Calculated properties

[r²SCAN+rVV10] YMg(110) [Pm-3m]/ThTe(110) [Pm-3m]: interfacial work of separation = 1.88 J/m², minimum interfacial distance = 3.26 Å, contact potential difference = 1.05 eV
[r²SCAN+rVV10 with HSE06 band edges] Fm-3m Al(100) on Ia-3 Y2O3(110) (remark: this method failed a lab check: a barrier's change between two metals on one substrate): n-type Schottky barrier height = 1.37 eV, p-type Schottky barrier height = 4.31 eV
[r²SCAN+rVV10] Cr3C2(001) [Pnma]/BiInO3(100) [Pna21]: minimum interfacial distance = 1.90 Å, interfacial dipole shift = 0.326 eV
[r²SCAN+rVV10 with HSE06 band edges] monolayer WSi2N4 stacked on monolayer PtSe2: electron barrier from PtSe2 into WSi2N4 = 1.12 eV
[r²SCAN+rVV10] Pt2Ge(11-21) [P-62m]/ScPtSb(110) [F-43m] (remark: this method failed a lab check: work of separation): interfacial work of separation = 2.38 J/m²
[r²SCAN+rVV10] V(100) [Im-3m]/Ni3S2(10-11) [R32]: interfacial work of separation = 3.91 J/m², minimum interfacial distance = 2.23 Å, contact potential difference = -0.879 eV
[r²SCAN+rVV10] Nb(110) [Im-3m]/W(110) [Im-3m], lattice match 2: interfacial work of separation = 5.38 J/m², minimum interfacial distance = 2.57 Å, contact potential difference = -0.291 eV
[r²SCAN+rVV10] Pd(111) contact to PdSe2 monolayer: rigid work of separation = 1.88 J/m², interlayer distance = 2.06 Å, contact work function = 5.32 eV, vacuum level (VL) shift due to the added sheet = -0.284 eV
[r²SCAN+rVV10] Si3Ge(110) [P-4m2] [diamond structure (100)]/SiO2(001) [P43212]: minimum interfacial distance = 1.66 Å
[r²SCAN+rVV10] Zr(0001) [P63/mmc]/ZnGa2O4(111) [Fd-3m] (remark: this method failed a lab check: work of separation): interfacial work of separation = 4.13 J/m²
[r²SCAN+rVV10] R-3m PtCoO2(11-20) on Cmc21 Si2N2O(010), fit 2 (remark: this method failed a lab check: work of separation): interfacial work of separation = 2.11 J/m²
[r²SCAN+rVV10] TbMg(110) [Pm-3m]/CdTe(110) [F-43m] (remark: this method failed a lab check: work of separation): interfacial work of separation = 1.56 J/m²
[r²SCAN+rVV10] Pn-3m SiC2N4(111) on R-3c AlF3(0001): interfacial work of separation = 1.10 J/m², minimum interfacial distance = 1.70 Å, interfacial dipole shift = -1.70 eV
[r²SCAN with hybrid band edges] GaN covered by a-Si0.7Y0.3O1.85 (remark: a learned potential made the glass): hole barrier from GaN into Si0.7Y0.3O1.85 = 1.41 eV
[a dielectric-dependent hybrid + SOC] β-Al0.5In0.25Ga1.25O3/β-Ga1.75In0.25O3 heterojunction, strained to β-Al0.5In0.25Ga1.25O3 (010) (remark: this method failed a lab check: barrier for holes): hole barrier from β-Al0.5In0.25Ga1.25O3 into β-Ga1.75In0.25O3 = 0.122 eV
[r²SCAN+rVV10] BaHBr(101) [P4/nmm]/RuSb2(110) [Pnnm], lattice match 2: interfacial work of separation = 0.453 J/m², minimum interfacial distance = 1.87 Å, interfacial dipole shift = -0.284 eV
[r²SCAN+rVV10] Ti(0001) [P63/mmc]/AgAlO2(11-20) [P63/mmc] (remark: this method failed a lab check: work of separation): interfacial work of separation = 3.88 J/m²
[r²SCAN+rVV10 with HSE06 band edges] Pb2O3(10-1) [P21/c]/InP(110) [F-43m] heterostructure: hole barrier from Pb2O3 into InP = -0.466 eV, electron barrier from InP into Pb2O3 = 0.140 eV
[r²SCAN+rVV10 with HSE06 band edges] InAs(110) [F-43m] covered by NbAs(101) [I41md] (remark: this method failed a lab check: a barrier's change between two metals on one substrate): n-type Schottky barrier height = -0.330 eV, p-type Schottky barrier height = 0.621 eV
[r²SCAN+rVV10] Sn(100) [I41/amd]/YMg(100) [Pm-3m]: interfacial work of separation = 2.33 J/m², minimum interfacial distance = 2.95 Å, contact potential difference = 1.04 eV
[r²SCAN+rVV10] HfO2(100) [Pca21]/BaSe(100) [Fm-3m]: interfacial work of separation = 0.871 J/m², minimum interfacial distance = 2.55 Å, interfacial dipole shift = 1.65 eV
[r²SCAN+rVV10 with HSE06 band edges] La2O3(0001) [P-3m1]/KSmS2(0001) [R-3m] heterostructure (remark: 4f levels left out): hole barrier from La2O3 into KSmS2 = -1.91 eV, electron barrier from KSmS2 into La2O3 = 0.274 eV
[r²SCAN+rVV10] Te(10-10) [P3121]/LaYO3(100) [Pnma]: interfacial work of separation = 0.711 J/m², minimum interfacial distance = 2.32 Å, interfacial dipole shift = 0.959 eV
[HSE06 + SOC] Hg0.1875Mg0.8125S0.625Te0.375/Zn0.625Cd0.375Se0.0625Te0.9375 heterojunction, strained to ZnTe (001): electron barrier from Hg0.1875Mg0.8125S0.625Te0.375 into Zn0.625Cd0.375Se0.0625Te0.9375 = 0.255 eV, hole barrier from Hg0.1875Mg0.8125S0.625Te0.375 into Zn0.625Cd0.375Se0.0625Te0.9375 = -0.792 eV, computed E_g(Hg0.1875Mg0.8125S0.625Te0.375) = 2.09 eV, computed E_g(Zn0.625Cd0.375Se0.0625Te0.9375) = 1.56 eV